DFT results

Formula  Space group  measured  Functional  Remark  Result
orthorhombic CdCsTe₃Tm  Cmcm, No. 63  band gap = 2.01 eV (orthorhombic)  r2SCAN+D3  4f levels left out  theoretical bandgap 1.89 eV
pyrophanite (MnO₃Ti)  R3̄, No. 148  -  HSE06+D3  D3 may have made this false; the highest polar mode's  ω_TO(Γ) 711 cm⁻¹